Simulation summary

At the HSE06 (relaxed in HSE06) level, H_i defect in amorphous In-Ga-Zn oxide, cation ratio In:Ga:Zn = 2:2:1 (168-atom supercell, sample 8) (remark: a learned potential made the glass; the activation energy is too high, to judge by measurements) shows a percolation barrier for migration, referenced to the deepest site, charge +1 of 1.27 eV. According to hybrid DFT (HSE06), polar orthorhombic (Pca21) ZrO2 with Mg on 3.12% of the cation sites and W on 3.12% of the cation sites (stress-free, one quasi-random Zr30MgWO64 cell, single domain, axis 1 the long one and 3 along the polarization as counted from fluorite) (remark: not checked against measurements) has a d$_{33}$ of -2.0 pm/V, a d$_{31}$ of -8.1 pm/V, a d$_{32}$ of -2.4 pm/V, a d$_{15}$ of -5.9 pm/V, a d$_{24}$ of 7.1 pm/V and a piezoelectric strain coefficient d33,f of a laterally clamped film, along c of -4.39 pm/V.